ZnMn (space group P4/mmm, tetragonal) was studied in LDA, where its DOS within ~0.2 eV of EF equals 0.840 states/eV per atom, its average band velocity magnitude at EF equals 3.408 10⁵ m/s, its spin polarization around the Fermi energy equals -56.07 % and its maximum local spin moment equals 3.026 Bohr magnetons. In the lab, Mn0.50Zn0.50 (alloy, β1, CsCl type, Pm-3m) shows an ordered moment of 3.4 μB (for Mn, canted, total Mn moment, neutron diffraction).
Fe2KSe2 (space group I4/mmm) was studied in HSE06, where its theoretical band-gap energy equals 0.00 eV.
Within LDA, Pd2Ir (space group I4/mmm, tetragonal) is found to have a DOS within ~0.2 eV of EF of 1.775 states/eV per atom and an average band velocity magnitude at EF of 3.181 10⁵ m/s.
Within HSE06, Nb7Sn (space group I4/mmm) (+1.2% biaxial strain in the (110) plane) is found to have a theoretical band-gap energy of 0.00 eV.
Within r²SCAN, NbIr2Cu3Al2 (space group P3m1) is found to have a unit-cell parameter a of 4.155 Å, a lattice parameter c of 7.841 Å, a ρ of 10.23 g/cm^3 and a mean nearest-neighbour distance of 2.506 Å.
Within HSE06, LaZrNbO6 (space group P-31c) is found to have an average volume per atom of 14.3 Å³/atom.
MnP-type MoAs (biaxially strained by +2% in the (001) plane, cell otherwise fixed) was studied in CHGNet 0.3.0 (machine-learned potential), where its total energy per atom referenced to zero strain equals 9.249 meV atom⁻¹ and its mean in-plane stress σ∥ (positive = tensile) equals 4.353 GPa.
MgHgSe2 (space group R3m) was studied in RPA@r2SCAN, where its ΔHf equals -0.85 eV atom⁻¹.